Simulation summary

Q: What does HSE06 give for a Si vacancy with added 3 H near the interface of SiO2 on 4H-SiC(11-20) (2.3 Å on the 4H-SiC side of interface 1) (remark: one site in one model; the defect moves or rebonds away from this site; its rebonding leaves an atom further out short of a bond; not checked against measurements)?
A: The binding energy (positive if bound) relative to 3 separate atoms of interstitial H 6.8 Å into the 4H-SiC (Fermi level at the VBM of 4H-SiC) is 2.93 eV and the binding energy (positive if bound) relative to 3 separate atoms of interstitial H 6.8 Å into the 4H-SiC (Fermi level at mid-gap of 4H-SiC) is 10.39 eV.